Computed values

At the TM level, Sc3VIr4 (R-3m) shows a near-Fermi-level density of states (DOS, window half-width ≈ 0.2 eV) of 0.593 states/eV per atom, a spin polarization near EF of 63.34 % and a highest spin magnetic moment among all atomic sites of 1.549 Bohr magnetons.
At the TM level, Fe2NiAl3 (P4/mmm, No. 123) shows a net spin moment of 0.14 μ_B/atom.
According to PET-OMat-S (machine-learned potential), ZrMoSiC3 (P3m1, No. 156) (remark: without LO-TO splitting) has a top zone-centre optical mode of 770 cm^-1.
At the HSE06 level, Ti2CoPt2Si4 (P-3m1, No. 164) shows a V/N of 15.4 Å³ per atom.
According to PBEsol, SrAg2Ga3 (P6/mmm, No. 191) has a V/N of 19.6 Å³ per atom.
According to PBEsol, Ta3Pd (Cmcm) has a V/N of 16.8 Å³ per atom.
According to rVV10, C6Al2Cl10N2S4 (P-1) (at 2 GPa) (remark: without LO-TO splitting) has a top zone-centre optical mode of 1505 cm^-1.
According to r2SCAN, PbHg3STe3 (R3m, No. 160) has a V/N of 35.6 Å³ per atom.
At the r2SCAN level, Y5AsSe4 (Immm, No. 71) (constrained to the Sc5AsSe4 lattice) shows a near-Fermi-level density of states (DOS, window half-width ≈ 0.2 eV) of 0.351 states/eV per atom.
At the r2SCAN level, Y5LiIn4 (P4/mmm, No. 123) (uniaxial ε_[100] = +2.4%, ε⊥ = 0) shows a near-Fermi-level density of states (DOS, window half-width ≈ 0.2 eV) of 0.675 states/eV per atom, a strain energy per atom of 3.157 meV/atom and a σ_uniaxial (tensile > 0) of 1.610 GPa.
According to r2SCAN, MgMnCu4Zn2 (P4/mmm, No. 123) has an enthalpy of formation of -0.09 eV/atom.
At the PBEsol level, Cd4ZnSTe4 (R3m, No. 160) shows a bulk modulus B of 45 GPa.
At the SCAN level, Ca2ScAg4Ge3 (P-4m2, No. 115) shows a near-Fermi-level density of states (DOS, window half-width ≈ 0.2 eV) of 0.390 states/eV per atom.
At the LDA level, D019 Fe3Ga (P63/mmc, No. 194) (120° magnetic order) shows a near-Fermi-level density of states (DOS, window half-width ≈ 0.2 eV) of 1.914 states/eV per atom, a highest spin magnetic moment among all atomic sites of 1.247 Bohr magnetons and an energy relative to the FM-initialized state of 143.4 meV per Fe atom. In experiments on Fe3Ga (Fm-3m), the ordered moment is 1.5 μB (for Fe, 298 K, site A).
According to LDA+SOC, zinc-blende beryllium telluride has a theoretical electronic band gap of 1.54 eV. As measured, it has a band gap of 2.8 eV (zinc blende, 300 K, indirect, optical reflection).
According to optB86b-vdW, ZrNiSi2 (Pmn21, No. 31) has a near-Fermi-level density of states (DOS, window half-width ≈ 0.2 eV) of 0.298 states/eV per atom.